DFT results

## triclinic Zn12ZrSi5O24 [P1, #1]
r2SCANh results
V/N: 13 Å³ per atom